1. Cd1 Pb1 S1 Se1 (P3m1, No. 156): r²SCAN CBM effective mass 0.39 mₑ
2. InGaS2 (Pm): PBE+D3(BJ) CBM effective mass 0.19 mₑ
3. ZrSiN2O (P21): r²SCAN (remark: doubtful) CBM effective mass 3.00 mₑ
4. C6 Si5 Sn1 (Cm, No. 8), (001)-plane biaxial strain: -1.2%: GGA-PBEsol CBM effective mass 0.30 mₑ
5. AgTaO3 (R-3c), -1.5% uniaxial strain along [0001]: DFT-LDA CBM effective mass 0.43 mₑ
6. Br2 Cl2 Cu1 Sc1 (Cm, No. 8): PBE+D3(BJ) (remark: doubtful) CBM effective mass 1.29 mₑ
7. ScInN2 (P3m1): AM05 CBM effective mass 0.20 mₑ
8. Ca1 S2 Sn1 (R-3m, No. 166): GGA-PBEsol CBM effective mass 0.26 mₑ
9. TlSe-type thallium indium ditelluride (I4/mcm, No. 140): GLLB-SC CBM effective mass 0.17 mₑ
10. Ba1 Ca1 O6 Zr2 (Amm2, No. 38): DFT-LDA CBM effective mass 0.74 mₑ
11. β-InGaO3, (001)-plane biaxial strain: -0.8%: GGA-PBEsol CBM effective mass 0.21 mₑ
12. Ba1 Hf1 O6 Sn1 Sr1 (P4/mmm, No. 123): GGA-PBEsol CBM effective mass 0.36 mₑ
13. ordered In0.2Ga0.8N (R3m, No. 160): GGA-PBE CBM effective mass 0.09 mₑ
14. Hf1 O6 Pb2 Ti1 (P4/mmm, No. 123): DFT-LDA (remark: doubtful) CBM effective mass 0.73 mₑ
15. Au1 Cl6 Cs2 Na1 (I4/mmm, No. 139), (110)-plane biaxial strain: +2.4%: PBE+D3(BJ) CBM effective mass 1.68 mₑ
16. Hf2 O6 Th1 (C2/m, No. 12): GGA-PBEsol (remark: doubtful) CBM effective mass 2.16 mₑ
17. Cd1 Si1 Te4 Zn1 (Ama2, No. 40): GGA-PBEsol CBM effective mass 0.67 mₑ
18. ordered Sc0.25In0.75N (Cm, No. 8): r²SCAN CBM effective mass 0.15 mₑ
19. Pb2SbNbO6 (Amm2), +2.4% biaxial strain in the (001) plane: r²SCAN CBM effective mass 0.72 mₑ
20. Li1 Sc1 Se2 (Pna2_1, No. 33), at the lattice parameters of LiInSe2: WC CBM effective mass 2.85 mₑ
21. Mg1 S2 Sr1 (R-3m, No. 166): GGA-PBE CBM effective mass 0.43 mₑ
22. antimony triselenide, ultrathin sheet: DFT-LDA CBM effective mass 0.13 mₑ
23. lanthanum lutetium oxide (P3m1, No. 156): GGA-PBEsol (remark: doubtful) CBM effective mass 1.17 mₑ
24. C1 N2 Te1 Zn6 (Pmn2_1, No. 31), +3.6% equibiaxial strain in (100), other strain components zero: GGA-PBE CBM effective mass 0.14 mₑ